DFT results

According to transition-state theory on r2SCAN+rVV10 (no better than guessing on published processes), the initial uptake of tetrakis(dimethylamido)hafnium after the inhibitor acetylacetone (enol) (100 Pa; a full layer wherever it stays) on clean W(110) vs. amorphous Ta$_{2}$O$_{5}$ with 4.7 OH/nm² (precursor at 10 Pa) (remark: this method missed its lab check on sticking probabilities; first steps on ideal surfaces, not a film's selectivity; one patch of a glass that a learned potential made; the limits are for a further step that takes 1 s or no time; the slab has a lower form; this approach missed its lab check on selectivity; uptake on W(110) may be too high) has a lower bound on log10 of the ratio of uptake rates, W(110) to Ta$_{2}$O$_{5}$, at 150 °C of -21.2 and an upper limit of log10 of the uptake rate on W(110) over that on Ta$_{2}$O$_{5}$ at 150 °C of -13.9.